{"compound": "Au4GaHf", "space_group": "Cmmm, no. 65", "method": "r²SCAN", "average Bader charge of Hf [e]": 1.91, "average Bader charge of Au [e]": -0.65, "average Bader charge of Ga [e]": 0.69}
{"compound": "Sc3HfZr2", "space_group": "Pmmn", "method": "r²SCAN", "unsigned quadrupole coupling constant (QCC) of Zr [MHz]": 15.9, "highest nuclear quadrupole resonance frequency of zirconium [MHz]": 4.44}